Simulation summary

Q: What does r2SCAN meta-GGA give for tetragonal LuNi2Si2 (lutetium nickel silicide) [#139]?
A: The root-mean-square Fermi velocity is 4.82 10⁵ m/s.

Task: estimate the r2SCAN meta-GGA result for MgHfSb [I4/mmm].
Answer: root-mean-square Fermi velocity 6.76 10⁵ m/s and ratio of the middle to the lowest plasma frequency 4.3

Task: estimate the r2SCAN meta-GGA result for L12-ordered Fe3Pt.
Answer: root-mean-square Fermi velocity 4.54 10⁵ m/s and excess of the majority spin's squared plasma frequency over the minority's 16.2 eV²

Q: What does r2SCAN meta-GGA give for Mo3Re2C [P4132]?
A: The root-mean-square Fermi velocity is 1.80 10⁵ m/s.

Q: What does r2SCAN meta-GGA give for MnCu2P2 [P-4m2]?
A: The root-mean-square Fermi velocity is 5.68 10⁵ m/s and the excess of the majority spin's squared plasma frequency over the minority's is 20.7 eV².

Task: estimate the r2SCAN meta-GGA result for tetragonal Fe7SnN2 (iron tin nitride) [#121].
Answer: root-mean-square Fermi velocity 1.95 10⁵ m/s and excess of the majority spin's squared plasma frequency over the minority's 0.0 eV²

Q: What does r2SCAN+rVV10 give for rhombohedral Li7F (lithium fluoride) [#166]?
A: The root-mean-square Fermi velocity is 7.78 10⁵ m/s, the lowest plasma frequency of any direction is 0.24 eV, the highest plasma frequency of any direction is 6.65 eV and the difference between the highest and the lowest plasma frequency is 6.41 eV.

Task: estimate the r2SCAN meta-GGA result for cubic ScOs intermetallic [#221].
Answer: root-mean-square Fermi velocity 5.83 10⁵ m/s

Q: What does r2SCAN meta-GGA give for Y4Ru2Te3 [C2/m]?
A: The root-mean-square Fermi velocity is 4.19 10⁵ m/s and the ratio of the middle to the lowest plasma frequency is 3.0.

Task: estimate the r2SCAN meta-GGA result for orthorhombic VMnGe (vanadium manganese germanide) [#62].
Answer: root-mean-square Fermi velocity 2.14 10⁵ m/s and excess of the majority spin's squared plasma frequency over the minority's -1.7 eV²

Q: What does r2SCAN meta-GGA give for Zr3Ni20P6 [Fm-3m]?
A: The root-mean-square Fermi velocity is 1.37 10⁵ m/s.

Q: What does r2SCAN meta-GGA give for tetragonal Fe2BeSi (iron beryllium silicide) [#139]?
A: The root-mean-square Fermi velocity is 4.64 10⁵ m/s.

Task: estimate the r2SCAN meta-GGA result for rhombohedral CsZnGa6 intermetallic [#166].
Answer: root-mean-square Fermi velocity 4.64 10⁵ m/s and ratio of the middle to the lowest plasma frequency 1.9

Q: What does r2SCAN meta-GGA give for cubic NaLaW2O6 (sodium lanthanum tungsten oxide) [#225]?
A: The root-mean-square Fermi velocity is 5.99 10⁵ m/s.

Task: estimate the r2SCAN meta-GGA result for hexagonal FeCoAs (iron cobalt arsenide) [#189].
Answer: root-mean-square Fermi velocity 1.54 10⁵ m/s and excess of the majority spin's squared plasma frequency over the minority's 0.0 eV²

Task: estimate the r2SCAN meta-GGA result for cubic NbB12 (niobium boride) [#225].
Answer: root-mean-square Fermi velocity 9.29 10⁵ m/s

Q: What does r2SCAN meta-GGA give for ScTiNi2P2 [P21/m]?
A: The root-mean-square Fermi velocity is 2.11 10⁵ m/s.

Task: estimate the r2SCAN meta-GGA result for hexagonal ScMoC2 (scandium molybdenum carbide) [#194].
Answer: root-mean-square Fermi velocity 3.31 10⁵ m/s

Task: estimate the r2SCAN meta-GGA result for rhombohedral Ca3Ga4As (calcium gallium arsenide) [#166].
Answer: root-mean-square Fermi velocity 2.90 10⁵ m/s and ratio of the middle to the lowest plasma frequency 1.3

Q: What does r2SCAN meta-GGA give for rhombohedral PdPtTe2 (palladium platinum telluride) [#160]?
A: The root-mean-square Fermi velocity is 8.58 10⁵ m/s and the mean plasma frequency within the layers in r2SCAN is 6.83 eV.

Task: estimate the r2SCAN meta-GGA result for CsTl7 [R-3m].
Answer: root-mean-square Fermi velocity 5.85 10⁵ m/s and ratio of the middle to the lowest plasma frequency 4.3

Task: estimate the r2SCAN meta-GGA result for rhombohedral CsPd3PbSe2 (cesium palladium lead selenide) [#166].
Answer: root-mean-square Fermi velocity 3.17 10⁵ m/s and ratio of the middle to the lowest plasma frequency 5.0

Task: estimate the r2SCAN meta-GGA result for monoclinic Sc2Re2C3 (scandium rhenium carbide) [#12].
Answer: root-mean-square Fermi velocity 4.94 10⁵ m/s

Q: What does r2SCAN meta-GGA give for tetragonal FeIr3 intermetallic [#123]?
A: The root-mean-square Fermi velocity is 4.52 10⁵ m/s.

Task: estimate the r2SCAN meta-GGA result for TaMoTe [P4/nmm].
Answer: root-mean-square Fermi velocity 5.06 10⁵ m/s and mean plasma frequency within the layers in r2SCAN 4.56 eV

Q: What does r2SCAN meta-GGA give for Ba2Ni3 [P-3m1]?
A: The root-mean-square Fermi velocity is 3.21 10⁵ m/s and the ratio of the middle to the lowest plasma frequency is 1.5.

Task: estimate the r2SCAN meta-GGA result for tetragonal Ta2Te (tantalum telluride) [#129].
Answer: root-mean-square Fermi velocity 2.30 10⁵ m/s and difference between the highest and the lowest plasma frequency in r2SCAN 1.04 eV

Q: What does r2SCAN meta-GGA give for YCoGa5 [P4/mmm]?
A: The root-mean-square Fermi velocity is 7.57 10⁵ m/s and the ratio of the highest to the lowest plasma frequency is 1.44.

Q: What does r2SCAN meta-GGA give for ScRuGe [P-62m]?
A: The root-mean-square Fermi velocity is 4.18 10⁵ m/s.

Q: What does r2SCAN meta-GGA give for rhombohedral MnFe3Rh4 intermetallic [#166]?
A: The root-mean-square Fermi velocity is 4.90 10⁵ m/s and the excess of the majority spin's squared plasma frequency over the minority's is 14.7 eV².

Task: estimate the r2SCAN meta-GGA result for rhombohedral CsY3Zn4Se2 (cesium yttrium zinc selenide) [#166].
Answer: root-mean-square Fermi velocity 3.50 10⁵ m/s and ratio of the middle to the lowest plasma frequency 7.5

Task: estimate the r2SCAN meta-GGA result for tetragonal Ta4NiSi (tantalum nickel silicide) [#124].
Answer: root-mean-square Fermi velocity 2.29 10⁵ m/s